Compound; Symmetry; System; Method; Result
rhombohedral CsLuS2; R-3m; -; mBEEF; volume 28.5 Å³/atom
tetragonal AlCo3Nb2; P4/mmm; +4.5% biaxial strain parallel to (110), zero out-of-plane strain; DFT-PBEsol; "density of states within about 0.2 eV of the Fermi level 0.986 states/eV per atom; energy relative to the unstrained cell 67.56 meV/atom; mean in-plane stress, positive in tension 16.98 GPa"
Hf4AuGeC2; P-6m2; -3% biaxial strain in the (0001) plane; DFT-PBEsol; volume 15.2 Å³/atom
Rh2CoPb; I4/mmm; -; AM05; magnetic moment 0.56 μB/atom
trigonal Al5As4Bi2In; P3m1; -; DFT-r2SCAN; volume 26.5 Å³/atom
tetragonal CoFeNd2O6; P4/mmm; pressurized to 10 GPa; DFT-PBEsol; calculated band gap 0.00 eV
monoclinic Al2BiIn8N8Sb; Pm; -; DFT-PBEsol; density of states within about 0.4 eV of the Fermi level 0.182 states/eV per atom
Fe3As2O8; P-1; -; DFT-HSE06; magnetic moment 0.92 μB/atom
CuMoSe3Te; Pm; -; rev-vdW-DF2; "density 6.658 g/cm³; mean distance to the nearest neighbour 2.498 Å; lattice constant a 6.175 Å; lattice constant b 3.455 Å; lattice constant c 6.263 Å; β of the conventional cell 102.0 °"
tetragonal AlSe; I4/mmm; at the lattice parameters of InSe; DFT-PBEsol; "mean distance to the nearest neighbour 2.520 Å; mean distance from the Al site to its 6 nearest neighbours 2.851 Å"
tetragonal CeP2Ru2; I4/mmm; -; DFT-r2SCAN; calculated band gap 0.00 eV
Ru4NiAl5; C2/m; +1.5% uniaxial strain along [010]; DFT-HSE06; volume 13.0 Å³/atom